First-principles data

We ran r²SCAN on B6 Co22 Sb1 (#225) and found that its mean Bader charge (Co) is 0.12 e, its mean Bader charge (B) is -0.50 e and its mean Bader charge (Sb) is 0.25 e.